Simulation summary

Task: estimate the DFT (PBEsol) result for the band of the O-H stretch of weakly hydrogen-bonded OH bonded to Hf and Si (one mode per cell) at the reacting site before the step O-H* + (O)2HfCl2* → (O)3HfCl* + HCl (earlier: HfCl4 binds at O-H and loses Cl as HCl, then the grafted group loses Cl as HCl to another O-H) on amorphous SiO$_2$ surface carrying 4.1 × 10¹⁴ OH/cm² (A$_{cell}$ = 1.5 nm²) (remark: not checked against measurements; one small patch, and a learned potential made the glass; rough, from few k-points).
Answer: infrared intensity (per cell, summed over both in-plane directions) 69 km/mol

Task: estimate the DFT (PBEsol) result for the band of the antisymmetric N-H stretch of NH2 bonded to Si (the lower in wavenumber of 2 such; one mode per cell) at the reacting site after the step N-H* + MoO2Cl2 → N-MoO2Cl* + HCl on Si(100)-2×1 saturated with one NH$_2$ and one H per dimer (NH$_2$ groups aligned on one side of the row) (A$_{cell}$ = 1.2 nm²) (remark: not checked against measurements; the product may have lower forms).
Answer: infrared intensity (per cell, field normal to the surface) 2.5 km/mol

Task: estimate the DFT (PBEsol) result for the band of the bend of CH bonded to two C and Ru (the 4th highest in wavenumber of 5 such; 2 modes per cell) at the reacting site after the step O-H* + RuCp2 → O-Ru(C5H5)* + CpH on hydroxylated alpha-Al$_2$O$_3$ (0001) carrying 15.3 × 10¹⁴ bridging OH/cm² (A$_{cell}$ = 1.4 nm²) (remark: not checked against measurements; the product may have lower forms; rough, from few k-points).
Answer: infrared intensity (per cell, summed over both in-plane directions) 100 km/mol

Q: What does r2SCAN+rVV10 give for the band of the wag of CH2 bonded to C and N (mixed with the umbrella of CH3 bonded to C; one mode per cell) at the reacting site after the step N-Hf(NH2)(NEtMe)2* + NH3 → N-Hf(NH2)2(NEtMe)* + HNEtMe (earlier: Hf(NEtMe)4 binds at N-H and loses NEtMe as HNEtMe, then NH3 replaces the grafted group's NEtMe with NH2, releasing HNEtMe) on β-Si3N4(0001) with 6.0 NH2 and 6.0 NH per nm² (1.5 nm² cell) (remark: not checked against measurements; the product may have lower forms)?
A: The infrared intensity (per cell, field normal to the surface) is 0.9 km/mol.

Q: What does r2SCAN+rVV10 give for the band of the antisymmetric W-F stretch of F bonded to Mo and W (2 modes per cell) at the reacting site before the step WF5* → WF4* + F* (earlier: WF6 dissociates at its bond to F) on clean Mo(110) surface (A$_{cell}$ = 1.1 nm²) (remark: not checked against measurements)?
A: The infrared intensity (per cell, field normal to the surface) is 0.3 km/mol.

Task: estimate the DFT (PBEsol) result for the band of the antisymmetric deformation of CH3 bonded to Ga (2 modes per cell) at the reacting site after the step AlMe2* → AlMe* + Me* (earlier: AlMe3 monomer dissociates at its bond to Me) on bare amorphous InGaZnO4 (1.2 nm² cell) (remark: not checked against measurements; one small patch, and a learned potential made the glass; the product may have lower forms).
Answer: infrared intensity (per cell, field normal to the surface) 0.9 km/mol

Q: What does DFT (PBEsol) give for the band of the skeletal bend at Mo bonded to Cl and three O (mixed with the skeletal bend at Ge bonded to three Ge and O; the lower in wavenumber of 2 such; one mode per cell) at the reacting site after the step O-H* + MoO2Cl2 → O-MoO2Cl* + HCl on Ge(100)-2×1 saturated with one OH and one H per dimer (OH groups aligned on one side of the row) (A$_{cell}$ = 1.3 nm²) (remark: not checked against measurements; the product may have lower forms; rough, from few k-points)?
A: The infrared intensity (per cell, summed over both in-plane directions) is 7.6 km/mol.

Q: What does DFT (PBEsol) give for the band of the bend of IrH bonded to 9 Ir (the higher in wavenumber of 2 such; one mode per cell) at the reacting site after the step H2 → H* + H* (H2 dissociates at a bond to H) on clean Ir(111) surface (A$_{cell}$ = 1.0 nm²) (remark: not checked against measurements; the product may have lower forms)?
A: The infrared intensity (per cell, field normal to the surface) is 0.0 km/mol.

Q: What does rev-vdW-DF2 give for the band of the less bonded S-H stretch of hydrogen-bonded SH2 bonded to Zn (2 modes per cell) at the reacting site before the step S-H* + MoO2Cl2 → S-MoO2Cl* + HCl on zinc-blende ZnS(110), with one H2S for each top Zn, a third of them split into SH and H (1.2 nm² cell) (remark: not checked against measurements)?
A: The infrared intensity (per cell, field normal to the surface) is 0.5 km/mol.

Q: What does r2SCAN+rVV10 give for the band of the rock of CH3 bonded to N (the 3rd highest in wavenumber of 3 such; one mode per cell) at the reacting site before the step NMe2* + H* → HNMe2 (earlier: HNMe2 dissociates at a bond to H) on clean Rh(111) surface (A$_{cell}$ = 1.0 nm²) (remark: not checked against measurements)?
A: The infrared intensity (per cell, field normal to the surface) is 0.0 km/mol.